First-principles data

Compound	Symmetry	Theory	Remark	Energy of mixing from ScAg and MgAg in the Pm-3m structure [meV/atom]
Mg3ScAg4	Im-3m	PBEsol	doubtful: it includes the strain energy of another functional's geometry	48.86